{"compound": "Ti2ZrS6", "system": "2D slab", "method": "vdW-DF-cx", "remark": "doubtful: the gap is so narrow that the bands may be inverted", "hole conductivity effective mass (directional harmonic mean) [mₑ]": 0.166}
{"compound": "CrN", "space_group": "P-6m2", "system": "biaxially strained by +2.4% in the (11-20) plane", "method": "AM05", "theoretical band gap [eV]": 0.00}
{"compound": "PdCo", "space_group": "R-3m", "system": "-1.5% biaxial strain in the (0001) plane", "method": "GGA-PBEsol", "remark": "not the ground state", "net magnetic moment μ [Bohr magnetons per atom]": 0.00, "measured": "unstrained PdCo (Fm-3m): saturation moment per atom = 1.16 μB (extrapolated to 0 K and infinite field, magnetic induction)"}
{"compound": "Sn3SiO8", "space_group": "C2", "method": "GGA-PBEsol", "V/N [Å³/atom]": 12.8}
{"compound": "Al2Ga3As3Sb2", "space_group": "I-4m2", "method": "GGA-PBE", "theoretical direct gap Eg,dir [eV]": 0.180}
{"compound": "NiSbS2Te2", "space_group": "P-6m2", "method": "r²SCAN", "DOS within ~0.2 eV of EF [states/eV per atom]": 0.466}
{"compound": "ZrCoBi", "space_group": "F-43m", "system": "-0.75% uniaxial strain along [110]", "method": "PET-OMAD-S (machine-learned potential)", "strain-induced change in total energy [meV/atom]": 0.471, "longitudinal stress in uniaxial tension (+) or compression (−) [GPa]": -1.090}
{"compound": "NiPtMn2", "space_group": "Pmmm", "method": "r²SCAN", "DOS within ~0.2 eV of EF [states/eV per atom]": 0.281, "average Fermi velocity [10⁵ m/s]": 7.308, "spin polarization near EF [%]": -2.99, "maximum atom-resolved spin moment [μB]": 3.902}
{"compound": "Ta2W3CrC6", "space_group": "Cm", "method": "r²SCAN", "V/N [Å³/atom]": 10.4}
{"compound": "GaInNAs", "space_group": "P3m1", "method": "GGA-PBE", "elastic constant C33 [GPa]": 168.5, "elastic constant C44 [GPa]": 30.74}
{"compound": "La3Si2F", "space_group": "P-4m2", "method": "GGA-PBEsol", "V/N [Å³/atom]": 26.4}
{"compound": "BaV2Ga2O7", "space_group": "P1", "method": "PBE+U", "ΔHf [eV per atom]": -2.37}